Relaxed structures from a DFT study of interstitial N at the 90° Shockley partial in Ge (Fd-3m)

They can include metastable forms and reference structures, such as a clean host or a free molecule. Learned potentials proposed many of the starting structures, and made any amorphous part.

The defect in the dipole's cell (Ge576N, charge -1), relaxed in r2SCAN:
577
Lattice="19.6782 -19.7375 0.0104 21.9969 19.7375 -0.0297 0 0 16.0607" pbc="T T T"
Ge 20.498 -16.855 0.015
Ge 22.779 -16.016 0.015
Ge 15.723 -13.573 0.012
Ge 22.692 -13.558 0.011
Ge 18.043 -12.74 0.015
Ge 24.972 -12.692 0.008
Ge 11.007 -10.289 0.022
Ge 18.02 -10.272 0.011
Ge 24.95 -10.249 0.005
Ge 20.343 -9.45 0.009
Ge 20.381 -6.987 0.01
Ge 27.279 -6.99 -0.001
Ge 15.736 -6.157 0.004
Ge 22.708 -6.16 0.005
Ge 29.587 -6.196 0.02
Ge 8.611 -6.14 0.01
Ge 29.638 -3.752 0.046
Ge 8.526 -3.664 -0.001
Ge 15.841 -3.688 0.005
Ge 22.825 -3.698 0.005
Ge 3.823 -2.874 0.02
Ge 18.217 -2.88 0.003
Ge 25.162 -2.872 -0.007
Ge 18.537 -0.429 0.01
Ge 1.131 0.417 0.032
Ge 20.876 0.416 -0.008
Ge 28.2 2.837 -0.009
Ge 35.507 2.791 0.01
Ge 7.669 2.918 -0.004
Ge 21.16 2.87 0.004
Ge 14.359 3.017 0.017
Ge 23.508 3.702 0.005
Ge 37.805 3.696 -0.006
Ge 16.663 3.76 0.003
Ge 30.637 6.127 0.038
Ge 16.723 6.195 0.002
Ge 23.613 6.164 0.002
Ge 32.994 6.945 -0.003
Ge 19.026 7.007 -0.003
Ge 25.954 6.978 0.007
Ge 25.982 9.448 0
Ge 19.045 9.456 -0.006
Ge 14.458 10.251 0.013
Ge 21.349 10.285 -0.009
Ge 28.315 10.265 0.01
Ge 14.428 12.683 0.036
Ge 21.31 12.742 -0.016
Ge 28.287 12.743 -0.005
Ge 23.615 13.568 -0.014
Ge 23.516 16.027 -0.018
Ge 31.934 -2.966 0.127
Ge 3.494 -0.411 0.086
Ge 7.946 0.45 0.074
Ge 30.596 3.64 0.071
Ge 13.926 0.639 0.276
Ge 32.483 -0.662 0.899
Ge 11.606 0.647 1.307
Ge 34.837 -0.622 1.732
Ge 11.042 2.999 1.843
Ge 12.199 -6.079 1.945
Ge 12.236 -3.575 1.877
Ge 8.715 7.066 1.938
Ge 17.035 -16.855 2.017
Ge 19.33 -16.016 2.023
Ge 19.229 -13.558 2.018
Ge 26.122 -13.527 2
Ge 14.499 -12.796 2.02
Ge 21.532 -12.732 2.016
Ge 14.5 -10.298 2.012
Ge 21.502 -10.274 2.013
Ge 28.378 -10.25 1.982
Ge 16.84 -9.463 2.021
Ge 30.693 -9.499 2.001
Ge 9.837 -9.428 2.03
Ge 23.805 -9.439 2.014
Ge 30.69 -7.082 2.01
Ge 16.879 -6.983 2.024
Ge 23.837 -6.987 2.013
Ge 9.843 -6.92 2.015
Ge 19.225 -6.17 2.019
Ge 26.147 -6.168 2.005
Ge 5.03 -3.684 2.033
Ge 19.338 -3.702 2.022
Ge 26.239 -3.714 2.012
Ge 35.227 -3.021 2.003
Ge 21.689 -2.873 2.01
Ge 28.548 -2.91 2.046
Ge 7.353 -2.824 2.044
Ge 14.682 -2.816 1.989
Ge 21.976 -0.417 2.001
Ge 28.787 -0.443 2.009
Ge 17.499 0.418 2.037
Ge 24.347 0.41 1.957
Ge 39.343 0.417 1.956
Ge 4.259 2.888 2.016
Ge 17.724 2.874 2.013
Ge 24.658 2.865 2.008
Ge 34.16 3.529 2
Ge 20.044 3.704 2.012
Ge 27.046 3.662 2.016
Ge 6.505 3.768 1.982
Ge 13.273 3.894 1.998
Ge 27.123 6.142 2.013
Ge 34.152 6.052 1.998
Ge 20.147 6.162 2.005
Ge 13.3 6.299 2.008
Ge 15.611 7.027 2.01
Ge 22.466 6.996 2.006
Ge 29.5 9.448 2.025
Ge 15.613 9.454 2.013
Ge 22.498 9.459 2.001
Ge 17.901 10.284 1.999
Ge 24.819 10.285 2.003
Ge 17.858 12.73 1.988
Ge 24.792 12.752 1.998
Ge 20.146 13.56 1.991
Ge 27.113 13.586 2.002
Ge 20.039 16.011 1.974
Ge 22.319 16.851 1.983
Ge 21.999 19.313 1.989
Ge 32.977 -6.286 2.087
Ge 32.962 -3.862 2.131
Ge 15.182 -0.386 2.084
Ge 4.667 0.436 2.092
Ge 31.693 2.769 2.128
Ge 29.48 6.95 2.056
Ge 7.08 -0.354 2.199
Ge 31.056 0.367 2.518
Ge 11.746 -0.356 3.613
Ge 35.805 0.36 3.814
Ge 11.133 -2.763 3.913
Ge 38.198 -0.433 3.93
Ge 9.885 3.852 3.864
Ge 9.872 6.274 3.921
Ge 20.504 -16.85 4.03
Ge 22.784 -16.011 4.032
Ge 15.725 -13.581 4.022
Ge 22.686 -13.56 4.024
Ge 18.045 -12.749 4.024
Ge 24.974 -12.729 4.018
Ge 11.005 -10.297 4.031
Ge 18.021 -10.282 4.023
Ge 24.938 -10.285 4.016
Ge 20.343 -9.46 4.021
Ge 27.231 -9.468 3.998
Ge 13.334 -9.426 4.011
Ge 20.379 -6.998 4.021
Ge 27.235 -7.04 4.01
Ge 13.352 -6.921 3.988
Ge 29.545 -6.308 4.01
Ge 22.698 -6.166 4.02
Ge 15.716 -6.13 4.029
Ge 8.681 -6.048 4.034
Ge 29.569 -3.902 4.026
Ge 36.342 -3.778 4.029
Ge 22.804 -3.709 4.018
Ge 15.794 -3.648 4.036
Ge 8.669 -3.528 4.026
Ge 3.793 -2.883 4.028
Ge 18.19 -2.865 4.031
Ge 25.124 -2.884 4.015
Ge 3.464 -0.42 4.036
Ge 25.347 -0.425 4.01
Ge 1.132 0.424 4.005
Ge 20.871 0.417 4.039
Ge 27.661 0.379 3.99
Ge 35.486 2.826 3.977
Ge 14.297 2.905 3.983
Ge 21.165 2.873 4.019
Ge 7.618 3.015 4.016
Ge 16.613 3.7 4.016
Ge 23.511 3.704 4.012
Ge 37.806 3.688 3.987
Ge 16.705 6.151 4.012
Ge 23.618 6.172 4.012
Ge 32.995 6.93 4.016
Ge 19.011 6.982 4.011
Ge 25.96 6.993 4.013
Ge 12.161 7.065 4.013
Ge 19.037 9.435 4.002
Ge 12.156 9.482 4.018
Ge 25.997 9.471 4.009
Ge 14.471 10.232 4.029
Ge 21.339 10.272 4.009
Ge 28.334 10.314 4.02
Ge 21.302 12.73 4
Ge 28.333 12.806 4.009
Ge 16.723 13.518 4.014
Ge 23.604 13.558 4.002
Ge 23.496 16.016 3.992
Ge 18.905 16.848 3.99
Ge 18.503 -0.412 4.089
Ge 14.043 0.444 4.067
Ge 28.16 2.816 4.057
Ge 30.638 6.094 4.088
Ge 14.456 12.652 4.054
Ge 31.799 -3.007 4.154
Ge 30.602 3.59 4.161
Ge 8.046 0.627 4.303
Ge 31.207 -0.667 4.759
Ge 10.357 0.638 5.345
Ge 28.908 -0.65 5.804
Ge 34.924 -0.453 5.914
Ge 10.92 2.979 5.872
Ge 17.01 -16.863 6.033
Ge 19.313 -16.029 6.037
Ge 19.218 -13.569 6.036
Ge 26.119 -13.513 6.04
Ge 14.551 -12.741 6.03
Ge 21.523 -12.744 6.034
Ge 14.526 -10.262 6.016
Ge 21.49 -10.287 6.032
Ge 28.384 -10.263 6
Ge 23.793 -9.461 6.024
Ge 30.685 -9.469 6.032
Ge 9.835 -9.436 6.04
Ge 16.859 -9.447 6.028
Ge 16.893 -6.977 6.025
Ge 23.816 -7.013 6.027
Ge 30.683 -7.049 6.037
Ge 9.843 -6.931 6.037
Ge 19.235 -6.168 6.028
Ge 26.121 -6.21 6.019
Ge 12.194 -6.088 6.013
Ge 26.179 -3.774 6.026
Ge 5.007 -3.703 6.029
Ge 19.345 -3.706 6.028
Ge 12.225 -3.585 5.989
Ge 28.48 -3.033 6.01
Ge 21.691 -2.874 6.027
Ge 35.172 -2.926 6.006
Ge 7.312 -2.819 6.021
Ge 21.978 -0.421 6.04
Ge 24.303 0.426 6.029
Ge 39.347 0.411 5.95
Ge 4.262 2.899 6.03
Ge 17.71 2.87 6.032
Ge 24.631 2.878 6.031
Ge 13.232 3.737 5.999
Ge 20.041 3.696 6.027
Ge 27.001 3.692 6.035
Ge 34.314 3.666 6.025
Ge 6.514 3.79 6.044
Ge 34.228 6.143 6.016
Ge 13.268 6.182 6.005
Ge 20.143 6.16 6.022
Ge 27.106 6.163 6.028
Ge 8.729 7.042 5.956
Ge 15.58 6.967 6.018
Ge 22.467 6.986 6.022
Ge 15.605 9.4 6.023
Ge 22.495 9.45 6.018
Ge 29.493 9.465 6.031
Ge 17.899 10.242 6.013
Ge 24.816 10.273 6.018
Ge 17.874 12.685 6.006
Ge 24.782 12.74 6.011
Ge 20.15 13.556 6.007
Ge 27.101 13.57 6.015
Ge 20.062 16.014 6.001
Ge 22.339 16.855 6.005
Ge 22.033 19.322 5.986
Ge 32.986 -6.286 6.061
Ge 32.96 -3.865 6.097
Ge 14.641 -2.815 6.072
Ge 6.794 -0.382 6.131
Ge 4.488 0.432 6.071
Ge 17.336 0.425 6.106
Ge 31.991 2.803 6.136
Ge 29.458 6.98 6.056
Ge 14.905 -0.348 6.209
Ge 32.655 0.388 6.357
Ge 10.225 -0.389 7.624
Ge 10.851 -2.801 7.918
Ge 27.915 0.346 7.881
Ge 36.015 0.365 7.93
Ge 9.886 3.837 7.913
Ge 20.492 -16.855 8.05
Ge 22.775 -16.019 8.047
Ge 15.729 -13.568 8.045
Ge 22.689 -13.562 8.042
Ge 18.048 -12.739 8.046
Ge 24.968 -12.697 8.039
Ge 11.007 -10.291 8.047
Ge 18.02 -10.271 8.042
Ge 24.945 -10.255 8.035
Ge 13.345 -9.451 8.027
Ge 20.342 -9.451 8.041
Ge 27.247 -9.439 8.008
Ge 13.381 -6.963 8.004
Ge 20.377 -6.989 8.041
Ge 27.27 -7 8.024
Ge 15.737 -6.157 8.037
Ge 22.7 -6.164 8.037
Ge 29.578 -6.207 8.042
Ge 8.61 -6.139 8.042
Ge 29.619 -3.766 8.042
Ge 36.329 -3.795 7.989
Ge 8.525 -3.663 8.03
Ge 15.843 -3.688 8.039
Ge 22.807 -3.702 8.039
Ge 18.219 -2.879 8.041
Ge 25.135 -2.876 8.029
Ge 25.505 -0.429 7.968
Ge 38.325 -0.435 7.991
Ge 20.884 0.415 8.046
Ge 28.207 2.815 7.994
Ge 35.519 2.81 8.032
Ge 7.668 2.917 8.027
Ge 21.16 2.87 8.041
Ge 14.359 3.016 8.049
Ge 23.506 3.7 8.045
Ge 37.818 3.702 8.027
Ge 16.663 3.76 8.037
Ge 30.646 6.1 8.037
Ge 16.722 6.195 8.036
Ge 23.611 6.164 8.036
Ge 9.862 6.258 7.966
Ge 32.997 6.941 8.02
Ge 12.161 7.031 8.007
Ge 19.026 7.006 8.031
Ge 25.952 6.978 8.04
Ge 25.98 9.449 8.032
Ge 12.158 9.451 8.013
Ge 19.046 9.454 8.03
Ge 14.471 10.213 8.024
Ge 21.348 10.285 8.025
Ge 28.313 10.268 8.043
Ge 14.455 12.631 8.036
Ge 21.309 12.743 8.021
Ge 28.285 12.746 8.028
Ge 16.723 13.504 7.999
Ge 23.614 13.57 8.021
Ge 23.515 16.03 8.019
Ge 18.898 16.835 8.002
Ge 31.934 -3.026 8.133
Ge 3.821 -2.873 8.054
Ge 3.482 -0.41 8.119
Ge 18.543 -0.427 8.055
Ge 1.112 0.415 8.072
Ge 7.944 0.449 8.104
Ge 30.615 3.601 8.062
Ge 13.928 0.639 8.309
Ge 32.482 -0.667 8.558
Ge 11.606 0.647 9.337
Ge 34.731 -0.635 9.748
Ge 12.235 -3.576 9.908
Ge 11.042 2.999 9.873
Ge 26.119 -13.53 10.031
Ge 21.53 -12.734 10.048
Ge 14.502 -10.299 10.043
Ge 21.502 -10.275 10.044
Ge 28.373 -10.256 10.012
Ge 30.684 -9.502 10.03
Ge 23.805 -9.439 10.044
Ge 30.683 -7.085 10.035
Ge 23.84 -6.987 10.042
Ge 9.843 -6.923 10.044
Ge 26.15 -6.168 10.032
Ge 12.199 -6.081 9.976
Ge 26.246 -3.713 10.032
Ge 35.217 -3.023 10.006
Ge 14.682 -2.816 10.021
Ge 28.822 -0.457 9.985
Ge 24.405 0.401 10.022
Ge 39.325 0.408 10.041
Ge 4.256 2.886 10.048
Ge 17.723 2.877 10.049
Ge 24.674 2.86 10.039
Ge 34.161 3.529 10.024
Ge 27.065 3.647 10.035
Ge 20.044 3.705 10.048
Ge 6.502 3.766 10.013
Ge 13.272 3.895 10.029
Ge 27.133 6.13 10.035
Ge 34.155 6.051 10.021
Ge 20.147 6.163 10.039
Ge 13.298 6.3 10.04
Ge 15.609 7.029 10.043
Ge 22.466 6.996 10.04
Ge 8.711 7.061 9.968
Ge 29.506 9.431 10.046
Ge 15.611 9.455 10.049
Ge 22.497 9.459 10.035
Ge 17.9 10.283 10.035
Ge 24.819 10.284 10.036
Ge 17.857 12.729 10.032
Ge 24.79 12.751 10.032
Ge 20.143 13.561 10.028
Ge 27.111 13.586 10.035
Ge 20.037 16.012 10.023
Ge 22.317 16.85 10.024
Ge 21.986 19.311 10.041
Ge 17.028 -16.861 10.059
Ge 19.324 -16.019 10.059
Ge 19.227 -13.56 10.052
Ge 14.499 -12.797 10.051
Ge 16.841 -9.463 10.053
Ge 9.838 -9.433 10.058
Ge 16.881 -6.982 10.056
Ge 32.997 -6.369 10.067
Ge 19.229 -6.168 10.053
Ge 33.001 -3.979 10.087
Ge 5.028 -3.684 10.067
Ge 19.344 -3.7 10.06
Ge 21.698 -2.872 10.053
Ge 28.558 -2.915 10.053
Ge 7.351 -2.824 10.076
Ge 15.182 -0.386 10.12
Ge 22.015 -0.418 10.051
Ge 4.661 0.435 10.123
Ge 17.498 0.421 10.076
Ge 31.704 2.75 10.111
Ge 29.494 6.926 10.069
Ge 7.077 -0.353 10.23
Ge 31.112 0.336 10.228
Ge 11.743 -0.357 11.642
Ge 11.132 -2.764 11.943
Ge 35.659 0.329 11.88
Ge 9.885 3.852 11.894
Ge 24.973 -12.728 12.049
Ge 24.94 -10.284 12.047
Ge 27.231 -9.464 12.027
Ge 13.335 -9.427 12.041
Ge 27.244 -7.036 12.037
Ge 13.353 -6.922 12.019
Ge 29.547 -6.282 12.036
Ge 29.596 -3.869 12.038
Ge 31.866 -3.102 12.036
Ge 38.119 -0.426 12.007
Ge 1.131 0.422 12.046
Ge 35.448 2.811 12.017
Ge 14.295 2.907 12.014
Ge 7.618 3.015 12.046
Ge 23.523 3.7 12.042
Ge 37.779 3.671 12.024
Ge 16.7 6.16 12.049
Ge 23.625 6.168 12.041
Ge 9.871 6.275 11.952
Ge 33 6.928 12.042
Ge 19.008 6.984 12.044
Ge 25.97 6.983 12.038
Ge 12.159 7.069 12.044
Ge 19.033 9.437 12.038
Ge 12.151 9.487 12.048
Ge 26.001 9.463 12.037
Ge 21.336 10.273 12.042
Ge 28.34 10.3 12.045
Ge 21.299 12.731 12.036
Ge 28.336 12.797 12.036
Ge 16.706 13.537 12.047
Ge 23.602 13.557 12.036
Ge 23.493 16.014 12.029
Ge 18.884 16.863 12.027
Ge 20.502 -16.852 12.065
Ge 22.781 -16.011 12.065
Ge 15.716 -13.593 12.055
Ge 22.685 -13.56 12.056
Ge 18.038 -12.754 12.057
Ge 11.007 -10.3 12.06
Ge 18.022 -10.285 12.055
Ge 20.345 -9.459 12.053
Ge 20.389 -6.995 12.053
Ge 22.713 -6.16 12.052
Ge 8.681 -6.052 12.063
Ge 15.717 -6.13 12.06
Ge 36.312 -3.753 12.059
Ge 22.834 -3.701 12.054
Ge 15.795 -3.648 12.068
Ge 8.669 -3.531 12.055
Ge 3.791 -2.884 12.062
Ge 18.192 -2.864 12.065
Ge 25.167 -2.877 12.053
Ge 3.462 -0.421 12.07
Ge 18.512 -0.411 12.122
Ge 25.484 -0.426 12.064
Ge 14.038 0.445 12.097
Ge 20.887 0.416 12.074
Ge 27.851 0.375 12.054
Ge 28.195 2.827 12.079
Ge 21.173 2.871 12.05
Ge 16.608 3.707 12.051
Ge 30.652 6.079 12.106
Ge 14.466 10.24 12.065
Ge 14.443 12.661 12.092
Ge 32.097 -0.698 12.209
Ge 30.619 3.575 12.166
Ge 8.048 0.627 12.332
Ge 10.358 0.64 13.375
N 30.986 -0.428 13.778
Ge 29.133 -0.579 13.948
Ge 34.515 -0.464 13.897
Ge 10.92 2.981 13.903
Ge 14.524 -10.265 14.047
Ge 28.381 -10.263 14.029
Ge 12.193 -6.089 14.043
Ge 12.223 -3.586 14.018
Ge 35.11 -2.897 14.028
Ge 24.356 0.42 14.05
Ge 39.341 0.405 13.985
Ge 13.232 3.741 14.03
Ge 13.266 6.186 14.036
Ge 8.728 7.043 13.987
Ge 22.469 6.985 14.049
Ge 22.497 9.448 14.046
Ge 17.891 10.251 14.045
Ge 24.82 10.269 14.046
Ge 17.859 12.695 14.035
Ge 24.785 12.736 14.039
Ge 20.139 13.56 14.039
Ge 27.104 13.566 14.042
Ge 20.043 16.017 14.031
Ge 22.327 16.853 14.037
Ge 22.028 19.32 14.024
Ge 17.003 -16.869 14.064
Ge 19.307 -16.029 14.069
Ge 19.219 -13.568 14.067
Ge 26.119 -13.512 14.07
Ge 14.541 -12.745 14.061
Ge 21.525 -12.739 14.065
Ge 21.498 -10.279 14.063
Ge 30.678 -9.465 14.062
Ge 9.837 -9.441 14.07
Ge 16.858 -9.448 14.059
Ge 23.804 -9.447 14.055
Ge 16.895 -6.978 14.055
Ge 23.841 -6.994 14.059
Ge 30.669 -7.045 14.066
Ge 9.843 -6.935 14.066
Ge 32.962 -6.271 14.105
Ge 19.239 -6.167 14.057
Ge 26.153 -6.179 14.05
Ge 32.915 -3.853 14.107
Ge 5.01 -3.706 14.058
Ge 19.355 -3.705 14.057
Ge 26.26 -3.733 14.057
Ge 28.582 -2.972 14.054
Ge 21.705 -2.872 14.056
Ge 7.314 -2.821 14.051
Ge 14.637 -2.815 14.101
Ge 22.014 -0.42 14.066
Ge 4.495 0.432 14.099
Ge 17.33 0.426 14.13
Ge 4.264 2.899 14.06
Ge 17.71 2.87 14.06
Ge 24.648 2.875 14.059
Ge 20.042 3.697 14.053
Ge 27.02 3.688 14.062
Ge 34.299 3.662 14.075
Ge 6.515 3.791 14.074
Ge 34.217 6.138 14.051
Ge 20.145 6.16 14.051
Ge 27.113 6.158 14.058
Ge 15.574 6.984 14.057
Ge 29.467 6.965 14.082
Ge 15.593 9.423 14.068
Ge 29.497 9.454 14.059
Ge 6.799 -0.383 14.16
Ge 14.901 -0.348 14.236
Ge 31.946 2.862 14.203
Ge 32.285 0.461 14.787
Ge 10.226 -0.389 15.654
Ge 35.925 0.343 15.828
Ge 10.851 -2.801 15.949
Ge 27.949 0.37 15.943
Ge 9.887 3.84 15.944
Ge 27.251 -9.431 16.039
Ge 13.38 -6.962 16.034
Ge 36.294 -3.773 16.01
Ge 25.532 -0.424 16.013
Ge 38.267 -0.43 15.996
Ge 9.864 6.262 15.996
Ge 12.163 7.036 16.037
Ge 12.157 9.457 16.041
Ge 16.707 13.523 16.027
Ge 18.874 16.845 16.029
Ge 13.345 -9.45 16.057
